## monolayer Pt/Ru(0001) surface with oxygen adsorbed from 3 L of O2 at 350 K
kinetic Monte Carlo on BEEF-vdW (VASP) results
O adatom coverage: 0.00 ML

## oxygen adlayer formed by exposing Ru(0001) to 1000 langmuirs of O2 at 400 K
kinetic Monte Carlo on PET-MAD (a learned potential) results
O adatom coverage: 0.86 ML

## monolayer Pd/Au(111) surface with oxygen adsorbed from 300 L of O2 at 300 K
kinetic Monte Carlo on r2SCAN (our DFT code) results
O adatom coverage: 0.23 ML

## oxygen adlayer formed by exposing Ir(111) to 1000 langmuirs of O2 at 400 K
kinetic Monte Carlo on PET-MAD (a learned potential) results
O adatom coverage: 0.67 ML

## monolayer Pt/Ir(111) surface with oxygen adsorbed from 10 L of O2 at 450 K
kinetic Monte Carlo on PET-MAD (a learned potential) results
O adatom coverage: 0.43 ML

## oxygen on Pt(111) at +2% strain, after 300 L of O2 at 600 K
kinetic Monte Carlo on the mean of r2SCAN and BEEF-vdW results
O adatom coverage: 0.21 ML

## oxygen on a monolayer of Ru on Re(0001), after 30 L of O2 at 400 K
kinetic Monte Carlo on PET-MAD (a learned potential) results
O adatom coverage: 0.85 ML

## oxygen adlayer formed by exposing W(110) to 10 langmuirs of O2 at 300 K
kinetic Monte Carlo on PET-MAD (a learned potential) results
O adatom coverage: 0.73 ML

## monolayer Rh/Ir(111) surface with oxygen adsorbed from 30 L of O2 at 200 K
kinetic Monte Carlo on PET-MAD (a learned potential) results
O adatom coverage: 0.88 ML

## oxygen adlayer formed by exposing V(110) to 300 langmuirs of O2 at 250 K
kinetic Monte Carlo on BEEF-vdW (Quantum ESPRESSO) results
O adatom coverage: 1 ML

## oxygen on Ag(111), after 30 L of O2 at 400 K
kinetic Monte Carlo on the mean of r2SCAN and BEEF-vdW results
remark: a saddle wasn't confirmed
O adatom coverage: 0.00 ML

## oxygen adlayer formed by exposing Zr(0001) to 30 langmuirs of O2 at 400 K
kinetic Monte Carlo on BEEF-vdW (Quantum ESPRESSO) results
O adatom coverage: 0.97 ML